{"formula": "Sn5Si7", "sg": "Pmm2", "case": "neutral Si vacancy (site 3 of 7), 24-atom cell, Sn-rich", "xc": "HSE", "remark": "doubtful: it includes the strain energy of another functional's geometry", "formation energy E_f [eV]": 3.01}
{"formula": "LiTl2SbCl6", "sg": "C2/m, monoclinic", "case": "neutral Tl vacancy, 30-atom simulation cell", "xc": "HSE", "average outward relaxation of the first-neighbor shell around the defect [Å]": -0.078, "maximum host-atom displacement [Å]": 0.328}
{"formula": "Si4C", "sg": "C2/m, monoclinic", "case": "neutral Si vacancy (site 3 of 4), supercell of 30 atoms, under silicon-rich conditions", "xc": "SCAN+rVV10", "remark": "doubtful: it includes the strain energy of another functional's geometry", "formation energy E_f [eV]": 1.62}
{"formula": "NaSr3Sb2H", "sg": "Immm, orthorhombic", "xc": "BEEF-vdW", "electron effective mass m* [mₑ]": 0.73}